Calculated properties

formula, space group, functional, magnetization M [Bohr magnetons per atom]
AcCa2SbO6, No. 7, r²SCAN, 0.00